Calculated properties

Compound  Space group  System  Functional  Cleavage energy [J/m2]
Hf2VSe3Te3  Cm  sheet, 2 layers  rVV10  0.4
4H-AgI  P63mc  sheet, 4 layers thick  HSE06+D3  0.2
Te2Se  R3m  sheet, 4 layers  r²SCAN+D3(BJ)  0.4
CuSe2Cl  P21/c  sheet, 3 layers  PET-OMat-S+D3(BJ) (machine-learned potential)  0.4